Calculated properties

Within r2SCAN, an O atom (bonded to 2 In and 2 Zn; 3.48 Å from the defect) at interstitial H (charge -1; as H on metal; nearest metals Zn at 1.8 Å, In at 1.9 Å, Zn at 2.5 Å, In at 3.4 Å and Zn at 3.5 Å) in a-InGaZnO₄ obtained at a quenching rate of 3 K ps⁻¹ (remark: not checked against measurements; a learned potential made the glass; usually not the lowest form at this charge; includes a lasting rearrangement of the glass; without the cell's charged background, about 0.2 eV higher per unit of positive charge; with the core hole its sign may differ) is found to have an initial-state ΔBE(O 1s) vs. the O mean in the defect-free film of 0.15 eV and an O 1s BE shift (initial state only, same atom, defective minus pristine) of 0.20 eV.